Computed values

According to r2SCAN with spin–orbit coupling, free holes in Hg2MgTe3 (Cmc2_1) (remark: The undoped crystal's own electrons and holes change the coefficient by 10 μV/K or more up to 10¹⁸ per cm³ at 600 K and up to 10¹⁹ at 900 K, and the second set's often at heavier doping and lower temperature too. Those values, of which some even have their sign reversed, hang on the gap, and on giving electrons and holes the same relaxation time. r2SCAN usually makes a gap too narrow. HSE06 gives these bands a gap of 0.83 eV) has a S (600 K, doping 1e+18 cm⁻³) of 540 μV K⁻¹, a S (600 K, doping 1e+19 cm⁻³) of 370 μV K⁻¹, a S (600 K, doping 1e+20 cm⁻³) of 189 μV K⁻¹ and a S (600 K, doping 1e+21 cm⁻³) of 58 μV K⁻¹.